{"compound": "low-temperature monoclinic barium bismuthate", "space_group": "P2_1/c", "system": "n-type carriers", "method": "r2SCAN + spin-orbit coupling", "remark": "The undoped crystal's own electrons and holes change the coefficient by 10 μV/K or more up to 10¹⁸ per cm³ at 300 K, up to 10¹⁹ at 600 K and up to 10²⁰ at 900 K, and the second set's often at heavier doping and lower temperature too. Those values hang on the gap, and on giving electrons and holes the same relaxation time. r2SCAN usually makes a gap too narrow. HSE06 gives these bands a gap of 0.60 eV", "maximum PF/τ at 300 K with a Seebeck coefficient of at least 100 μV/K in magnitude [×10¹⁰ W/(m K² s)]": 4.6, "maximum PF/τ at 600 K with a Seebeck coefficient of at least 100 μV/K in magnitude [×10¹⁰ W/(m K² s)]": 21}
{"compound": "ThCN", "space_group": "C2/m", "system": "electrons", "method": "r2SCAN + spin-orbit coupling", "peak τ-scaled power factor σS²/τ at 300 K [×10¹⁰ W/(m K² s)]": 16, "peak τ-scaled power factor σS²/τ at 600 K [×10¹⁰ W/(m K² s)]": 28, "peak τ-scaled power factor σS²/τ at 900 K [×10¹⁰ W/(m K² s)]": 40}
{"compound": "NaLa(SO4)2", "space_group": "P-1", "system": "holes", "method": "HSE06 + spin-orbit coupling", "remark": "The holes are so heavy that they may hop rather than move in bands, which the calculation assumes", "peak τ-scaled power factor σS²/τ at 300 K [×10¹⁰ W/(m K² s)]": 8.0, "peak τ-scaled power factor σS²/τ at 600 K [×10¹⁰ W/(m K² s)]": 8.9, "peak τ-scaled power factor σS²/τ at 900 K [×10¹⁰ W/(m K² s)]": 8.7}
{"compound": "YScTeO6", "space_group": "P-31c", "system": "holes", "method": "HSE06 + spin-orbit coupling", "remark": "The holes are so heavy that they may hop rather than move in bands, which the calculation assumes", "peak τ-scaled power factor σS²/τ at 300 K [×10¹⁰ W/(m K² s)]": 21, "peak τ-scaled power factor σS²/τ at 600 K [×10¹⁰ W/(m K² s)]": 27, "peak τ-scaled power factor σS²/τ at 900 K [×10¹⁰ W/(m K² s)]": 27}